gaseous Mo(CO)4(NH3)⁺, doublet, cation of: amminetetracarbonylmolybdenum
functional: ωB97X-D3(BJ)
largest C–Mo–N bond angle: 172 degrees

gas-phase dissociation NbCl4(SMe)⁺ → NbCl3(SMe) + Cl⁺
functional: ωB97M-V//ωB97X-D3(BJ)
remark: not checked against measurements
ΔE_diss(0 K): 7.00 eV

hydrogenated amorphous silicon carbonitride (SiCN:H) with 39% H (modelled as Si36N22C28H54), reaction Si-N + HBr → Si-Br + H-N of one molecule with one Si-N bond, at one 1.77 Å bond picked as typical, with the attacked Si bonded to 3 N and 1 C, and the leaving N to 3 Si at angles of 118° and 122° to the bond
functional: r2SCAN on r2SCAN+rVV10 geometries
remark: the same calculation in r2SCAN+rVV10 missed its lab check on reaction energies; the glass is a bond-switching model
reaction energy relative to the gas-phase molecule and the pristine glass (negative = exothermic): -0.40 eV

a-InGaZnO₄, Zn atom (bonded to 5 O; 2.01 Å from the defect) at an O vacancy (charge +2; the missing O was bonded to 2 In and 2 Zn; nearest metals Zn at 2.0 Å, In at 2.2 Å, In at 2.5 Å, Zn at 2.6 Å and Ga at 3.1 Å)
functional: LAK on r2SCAN geometries
remark: such values missed their lab check; a learned potential made the glass; includes a lasting rearrangement of the glass; the sign means little, as η is near 1
zinc-67 quadrupolar coupling C_Q: 21.5 MHz